Q: What does DFT (r2SCAN) give for VMo3B4 in Pm?
A: The bulk modulus K is 314 GPa.

Q: What does PET-MAD-S 1.6 (machine-learned potential) give for K2LiAgSe2 in P-4m2?
A: The bulk modulus K is 27 GPa.